Simulation summary

amorphous InGaZnO4 (cooled at 270 K/ps), O atom (bonded to 1 In and 2 Ga; 2.65 Å from the defect) at interstitial H (charge +1; as a hydroxyl; nearest metals Zn at 2.3 Å, Zn at 2.5 Å, Ga at 2.7 Å, Ga at 3.0 Å and In at 3.0 Å) | r2SCAN (remark: such values missed their lab check; a learned potential made the glass) | C_Q(¹⁷O) 4.40 MHz | η_Q 0.55
amorphous In-Ga-Zn oxide (In:Ga:Zn = 1:1:2), O atom (bonded to 3 In; to 4 In without the defect; 3.74 Å from the defect) at interstitial H (charge +1; as a hydroxyl; nearest metals Ga at 2.4 Å, Zn at 2.5 Å, Ga at 2.7 Å, Zn at 2.8 Å and In at 2.9 Å) | r2SCAN (remark: such values missed their lab check; a learned potential made the glass) | C_Q(¹⁷O) -3.70 MHz | η_Q 0.80
In-Ga-O in the amorphous phase (In:Ga at. ratio 1:2), O atom (bonded to 2 In and 2 Ga; 3.74 Å from the defect) at an O vacancy (charge +2; the missing O was bonded to 3 In and 1 Ga; nearest metals In at 2.3 Å, In at 2.3 Å, Ga at 2.5 Å, In at 2.9 Å and Ga at 3.6 Å) | r2SCAN (remark: such values missed their lab check; a learned potential made the glass; includes a lasting rearrangement of the glass) | C_Q(¹⁷O) 3.44 MHz | η_Q 0.78
Ga-Zn-O in the amorphous phase (Ga:Zn at. ratio 5:1), O atom (neighbours Ga at 1.91 Å (which has 4 O), Ga at 1.93 Å (4 O), Ga at 2.00 Å (4 O); 2.1 Å from the defect) at an O vacancy (charge +2; the missing O was bonded to 3 Ga; nearest metals Ga at 1.9 Å, Ga at 2.8 Å, Ga at 2.9 Å, Ga at 3.1 Å and Ga at 3.6 Å) | LAK on r²SCAN geometries (remark: such values missed their lab check; a learned potential made the glass; includes a lasting rearrangement of the glass) | C_Q(¹⁷O) 7.02 MHz | η_Q 0.22
In-Zn-O in the amorphous phase (In:Zn at. ratio 1:1), O atom (bonded to 2 In and 3 Zn at 1.91 to 2.43 Å), defect-free, melt-quenched sample 5 | r²SCAN with semicore states (remark: such values missed their lab check; a learned potential made the glass; the sign means little, as η is near 1) | C_Q(¹⁷O) 1.61 MHz
In-Ga-O in the amorphous phase (In:Ga at. ratio 2:1), O atom (neighbours Ga at 1.93 Å (which has 5 O), In at 2.16 Å (5 O), In at 2.20 Å (6 O), In at 2.25 Å (5 O); 2.39 Å from the defect) at an O vacancy holding one H (charge +1; as H on metal; the missing O was bonded to 2 In and 2 Ga; nearest metals Ga at 2.0 Å, In at 2.0 Å, In at 2.2 Å, Ga at 2.5 Å and Ga at 3.7 Å) | HSE06 on r²SCAN geometries (remark: such values missed their lab check; a learned potential made the glass) | C_Q(¹⁷O) 3.45 MHz | η_Q 0.79
amorphous Ga-Zn oxide (Ga:Zn = 1:2), O atom (bonded to 2 Ga and 1 Zn; to 3 Ga and 1 Zn without the defect; 1.68 Å from the defect) at interstitial H (charge -1; as a hydroxyl; nearest metals Zn at 2.5 Å, Ga at 2.5 Å, Zn at 2.6 Å, Ga at 2.7 Å and Zn at 2.8 Å) | HSE06 on r²SCAN geometries (remark: such values missed their lab check; a learned potential made the glass; it may ionize in a larger cell; metals trap two of the electrons, and in HSE06 such forms are almost never as stable as charge +1) | C_Q(¹⁷O) -3.25 MHz
Ga-Zn-O in the amorphous phase (Ga:Zn at. ratio 1:5), O atom (bonded to 3 Ga at 1.86 to 2.11 Å), defect-free, melt-quenched sample 6 | LAK on r²SCAN geometries (remark: such values missed their lab check; a learned potential made the glass) | C_Q(¹⁷O) 3.68 MHz
a-InGaZnO (In:Ga:Zn = 2:3:1), O atom (bonded to 2 Ga and 1 Zn; 3.28 Å from the defect) at an O vacancy (charge +2; the missing O was bonded to 3 In and 1 Ga; nearest metals In at 2.4 Å, In at 2.4 Å, In at 2.5 Å, Ga at 2.6 Å and Ga at 2.6 Å) | r2SCAN (remark: such values missed their lab check; a learned potential made the glass; includes a lasting rearrangement of the glass) | C_Q(¹⁷O) 5.40 MHz | η_Q 0.82
In-Zn-O in the amorphous phase (In:Zn at. ratio 1:5), O atom (neighbours Zn at 1.95 Å (which has 4 O), Zn at 2.02 Å (4 O), Zn at 2.03 Å (4 O), Zn at 2.34 Å (3 O); 2.5 Å from the defect) at an O vacancy holding one H (charge -1; as H on metal; the missing O was bonded to 1 In and 3 Zn; nearest metals Zn at 1.7 Å, Zn at 1.9 Å, In at 2.1 Å, Zn at 2.6 Å and Zn at 2.9 Å) | r2SCAN (remark: such values missed their lab check; a learned potential made the glass; it may ionize in a larger cell; metals trap two of the electrons, and in HSE06 such forms are almost never as stable as charge +1) | C_Q(¹⁷O) 4.82 MHz | η_Q 0.36
amorphous Ga2O3, O atom (bonded to 3 Ga; 3.89 Å from the defect) at interstitial H (charge +1; as a hydroxyl; nearest metals Ga at 2.5 Å, Ga at 2.5 Å, Ga at 2.8 Å, Ga at 2.9 Å and Ga at 3.2 Å) | r2SCAN (remark: such values missed their lab check; a learned potential made the glass; includes a lasting rearrangement of the glass) | C_Q(¹⁷O) 4.40 MHz | η_Q 0.76
amorphous In-Ga-Zn oxide (In:Ga:Zn = 10:1:1), O atom (neighbours Ga at 1.92 Å (which has 3 O), In at 2.10 Å (6 O), In at 2.12 Å (6 O); 3.14 Å from the defect) at an O vacancy with one H 3.3 Å away (charge -1; as H on metal; the missing O was bonded to 2 Ga and 1 Zn; the metals nearest to the vacant site are Ga at 1.6 Å, In at 2.0 Å, Ga at 2.2 Å, Zn at 3.3 Å and In at 3.7 Å) | r2SCAN (remark: such values missed their lab check; a learned potential made the glass; it may ionize in a larger cell; metals trap two of the electrons, and in HSE06 such forms are almost never as stable as charge +1; includes a lasting rearrangement of the glass) | C_Q(¹⁷O) 2.99 MHz | η_Q 0.70